Computed values

compound & symmetry & method & band gap E$_g$ neglecting spin-orbit coupling (r2SCAN) [eV] \\
\hline
Y6RuI10 & P-1 & r2SCAN meta-GGA & 0.30 \\
InMgLiF$_6$ & P4$_2$nm & r2SCAN meta-GGA & 6.14 \\
PaCuBa$_2$S$_5$ & Cmc2$_1$ & r2SCAN meta-GGA & 0.67 \\
SnSbF$_5$ & Cc & r2SCAN meta-GGA & 4.11 \\
C$_7$H$_9$NO$_2$ & P$\bar{1}$ & r2SCAN meta-GGA & 3.91 \\
C4H12N18O4Zn & P21/c & r2SCAN meta-GGA & 3.83 \\
CdHg$_2$SrF$_8$ & I$\bar{4}$m2 & r2SCAN meta-GGA & 2.65 \\
SrCCl & C2/m & r2SCAN meta-GGA & 4.14 \\